Simulation summary

DFT-r2SCAN run on CuGa5O8 in F-43m, interstitial magnesium atom finished: ΔM_tot of the cell on adding one Mg atom = 0.00 μ_B
DFT-r2SCAN run on Y4ZnSi3 in Pmm2, interstitial magnesium atom finished: ΔM_tot of the cell on adding one Mg atom = -0.19 μ_B
DFT-r2SCAN run on SrZnO2 in Pnma, interstitial Mg finished: ΔM_tot of the cell on adding one Mg atom = 0.00 μ_B
DFT-r2SCAN run on HfNbO4 in I41md, interstitial magnesium atom finished: ΔM_tot of the cell on adding one Mg atom = 0.00 μ_B
DFT-r2SCAN run on Mn2Fe(CN)6 in P-31m, interstitial magnesium atom finished: ΔM_tot of the cell on adding one Mg atom = 2 μ_B
DFT-r2SCAN run on LiTaO2 in P63/mmc, interstitial Mg finished: ΔM_tot of the cell on adding one Mg atom = 0.00 μ_B